Computed values

Crystal & Space group & Case & Functional & Remark & Result \\
\hline
rutile O2Ti & - & nickel-for-titanium substitution (Ni_Ti), charge -2, spin 1, about D2h symmetry, nucleus: Ti with 6 O at 1.87 to 2.01 Å, 2.9 Å from the atom with the most spin, mean of 2 alike & r2SCAN on HSE06 geometries & hardly checked against measurements for such a metal; in a test radical the isotropic part was over 25% off the all-electron value & isotropic ⁴⁷Ti hyperfine coupling a 0.46 MHz; axial ⁴⁷Ti hyperfine coupling b (A∥ = a + 2b) -0.16 MHz \\
sapphire (Al2O3) & - & tellurium-for-oxygen substitution (Te_O), net spin 1 μB at charge +1 and 0 μB at charge 0 & DD-r2SCAN & such values missed their lab check & emission width at 0 K (electron capture at charge +1) 0.69 eV; emission width at 0 K (hole capture at charge 0) 0.63 eV \\
GaN & - & sulfur–vacancy defect pair (S_N–V_N), charge +1, spin 1/2, about C1 symmetry, nucleus: Ga with 3 N at 1.93 to 1.95 Å, with the most spin & DD-PBE0 on HSE06 geometries & the isotropic part lacks core polarization & isotropic ⁶⁹Ga hyperfine coupling a 633 MHz; axial ⁶⁹Ga hyperfine coupling b (A∥ = a + 2b) 34.7 MHz \\
pristine GaAs(110) after adsorption of 8.9 HCl/nm² & - & 1.35 nm² cell & r2SCAN+rVV10 & a rebuilt layer, which a real surface needn't reach & number of broken back bonds in the cell 11 \\
Co(tmeda)Cl2 adsorbed on Si-terminated CoSi2(111) precovered with 5.4 CH3 per nm² & - & 1.49 nm² cell, tmeda: tetramethylethylenediamine & RPBE//rev-vdW-DF2 & the same calculation in rev-vdW-DF2 missed its lab check on clean surfaces; the surface itself rearranges & adsorption energy (negative if bound) 0.09 eV \\
a-ZrO2 on a-Al2O3 & - & Zr atom (bonded to 6 O at 2.03 to 2.31 Å; 2.5 Å from the defect's centre; 4.1 Å into the amorphous ZrO2 from the interface) at an O vacancy (charge +1; spin moment 1 μB; 5.6 Å into the amorphous ZrO2 from the interface) in a stack & r2SCAN ΔSCF on HSE06 geometries & atoms' shifts narrowly missed their lab check; one small model of the interface; the mean of any spin-split line; includes a wider rearrangement of the stack & core-level Zr 3d binding-energy shift (relative to the same atom without the defect) -1.16 eV \\
H-saturated diamond(111) with every topmost C atom capped by one H & - & etch step (*C)3CH + HCl(g) → (*C)2CHCl + *CH (HCl breaking the C-C back bond), 0.88 nm² cell & r2SCAN+rVV10 & its k-points omit Γ, so the gap may be too wide & highest occupied level of the slab (before the step, relative to vacuum) -3.98 eV; lowest unoccupied level of the slab (before the step, relative to vacuum) -0.59 eV \\
Al4AsSb3 & P-43m, cubic & tantalum-for-aluminum substitution (Ta_Al), an ordered alloy & r2SCAN+rVV10 & the spin is unsure & unpaired electrons (charge +2) 0.0; unpaired electrons (charge +1) 1; unpaired electrons (charge 0) 2; local moment on the Ta atom (charge +1, in its PAW sphere) 0.70 μB; local moment on the Ta atom (charge 0, in its PAW sphere) 1.25 μB \\
HBr attack on an Al(OH)2(H2O)-NH2 cluster representing AlN with Al–N bond rupture in aqueous medium & - & 3 further explicit waters, etchant at 1 mol/L, its parts already together, an alternative to the lowest path found, direct path with no adduct & r2SCAN-D4/SMD//B3LYP-D4 & this method missed its lab check; the metal has fewer neighbors than in many solids, so may react far more easily than its film; the metal may hold too few waters; ωB97M-V's barriers on metals are below measured ones & Gibbs energy barrier at 25 °C (largest rise from the reactants or any minimum reached first) 62.1 kJ/mol \\
the aqueous oxidation of the Ge-H bond of Ge(GeH3)3-H (a cluster model of germanium) by H2O2 with F⁻ & - & 3 further explicit waters, etchant at 1 mol/L, its parts already together, one-step oxidation & ωB97M-V/SMD//B3LYP-D4 & this method missed its lab check & electronic energy of the reactant complex relative to the separated reactants -28.9 kJ/mol; electronic energy of the product complex relative to the separated reactants -387.9 kJ/mol \\
atomistic model 2 of the all-amorphous SiO2-on-InGaZnO4 stack & - & O vacancy with added F (charge +1; 0.5 Å into the amorphous SiO2 from the interface; nearest its centre are F at 0.0 Å, Si at 1.6 Å and In at 2.3 Å) in a stack & PBEsol on HSE06 geometries & atoms' shifts narrowly missed their lab check; one small model of the interface; includes a wider rearrangement of the stack & initial-state O 1s binding-energy shift caused by the defect (one atom 3.6 Å from the defect's centre, the lower in value of 2 sorts there) -0.29 eV; initial-state O 1s binding-energy shift caused by the defect (one atom 3.6 Å from the defect's centre, the higher in value of 2 sorts there) 0.83 eV; initial-state O 1s binding-energy shift caused by the defect (one atom 3.7 Å from the defect's centre) 0.25 eV; initial-state Si 2p binding-energy shift caused by the defect (one atom 3.7 Å from the defect's centre) 0.40 eV \\
amorphous In-Ga-O with In:Ga = 1:2 & - & O atom (bonded to 3 In; 3.08 Å from the defect) at an O vacancy holding one H (charge +1; as H on metal; the missing O was bonded to 1 In and 2 Ga; nearest metals Ga at 1.7 Å, In at 2.2 Å, Ga at 2.4 Å, In at 3.2 Å and Ga at 3.6 Å) & r²SCAN & such values missed their lab check; a learned potential made the glass & quadrupole coupling C_Q of ¹⁷O 3.99 MHz; field-gradient asymmetry η 0.12 \\